Calculated properties

According to r²SCAN, Hf_Ga-doped α-Ga$_2$O$_3$ (R-3c) at 6.25% Ga-site occupancy (2.6×10^21 cm^-3) (neutral dopants on a regular lattice, r2SCAN cell of the dopant-free crystal, SOC off) (remark: not checked against measurements) has a free-electron density normalized to the dopant density (n/N$_{dop}$) of 1.